Computed values

orthorhombic K₃NbO₅ (space group Pnma) by r²SCAN → ρ 2.97 g/cc, signed distance to the hull of all other phases (positive above) 59 meV atom⁻¹, cohesive energy of the solid 4.66 eV/atom
tetragonal V₂MnY₂Si₃O₁₂ (space group I4₁/acd) by r2SCAN+U → ρ 4.60 g/cc
TaMoB2 (space group P21/m) by r²SCAN → ρ 11.52 g/cc, signed distance to the hull of all other phases (positive above) 8 meV atom⁻¹, cohesive energy of the solid 7.19 eV/atom, DOS at EF 0.33 per eV per atom
orthorhombic Ta₃C₂ (space group Fddd) by r²SCAN → ρ 14.67 g/cc, signed distance to the hull of all other phases (positive above) 53 meV atom⁻¹, cohesive energy of the solid 8.43 eV/atom, DOS at EF 0.45 per eV per atom
β-Si₃N₄ (space group P6₃/m) by r2SCAN+rVV10 → ρ 3.21 g/cc, signed distance to the hull of all other phases (positive above) -519 meV atom⁻¹, cohesive energy of the solid 6.15 eV/atom [experiment: density = 3.2 g/cm³ (ceramic, hot-pressed, >95% Si3N4); Si3N4 (hexagonal): cohesive energy = 5.93 eV per atom (atomization energy from thermochemical data at 298 K)]
orthorhombic Be₇P₃ON₉ (space group Pmc2₁) by r2SCAN+rVV10 → ρ 3.22 g/cc, signed distance to the hull of all other phases (positive above) 5 meV atom⁻¹, cohesive energy of the solid 5.60 eV/atom
tetragonal Al₂Ga₂Co (space group P4mm) by r²SCAN → ρ 4.96 g/cc, signed distance to the hull of all other phases (positive above) 216 meV atom⁻¹, cohesive energy of the solid 3.56 eV/atom, DOS at EF 0.49 per eV per atom
hexagonal Al₃Zr₅N (space group P6₃/mcm) by r²SCAN → ρ 5.53 g/cc, signed distance to the hull of all other phases (positive above) 53 meV atom⁻¹, cohesive energy of the solid 5.68 eV/atom, DOS at EF 0.63 per eV per atom
FeSi16C15 (space group P3m1) by r²SCAN → ρ 3.32 g/cc, cohesive energy of the solid 6.15 eV/atom
trigonal Ni₂Co (space group P3̄m1) by r²SCAN → ρ 9.24 g/cc, signed distance to the hull of all other phases (positive above) 19 meV atom⁻¹, cohesive energy of the solid 4.65 eV/atom, DOS at EF 0.97 per eV per atom
Li5Mg2N3 (space group R3m) by r²SCAN → ρ 1.97 g/cc, cohesive energy of the solid 3.10 eV/atom
orthorhombic CuZr₆Si₈S₄ (space group Cmcm) by r²SCAN → ρ 5.04 g/cc, signed distance to the hull of all other phases (positive above) 12 meV atom⁻¹, cohesive energy of the solid 5.66 eV/atom, DOS at EF 0.19 per eV per atom